| Crystal | Symmetry | Case | Method | Remark | Isotropic hyperfine parameter a(⁶⁹Ga) [MHz] | Ga-69 dipolar hyperfine constant A_dip (A∥ = A_iso + 2A_dip) [MHz] |
|---|---|---|---|---|---|---|
| wurtzite GaN | P63mc | Mn on Ga's site next to interstitial Li, charge +1, spin 2, about C1 symmetry, nucleus: Ga with 4 N at 1.94 to 1.96 Å, 3.14 Å from the atom with the most spin | DFT-HSE06 | the isotropic part lacks core polarization | 13.7 | 1.01 |